First-principles data

AuBrF2 (Pnna) | r2SCAN+rVV10 | mean Bader basin volume (Au) 18.5 Å³ | mean Bader basin volume (Br) 26.1 Å³ | mean Bader basin volume (F) 14.9 Å³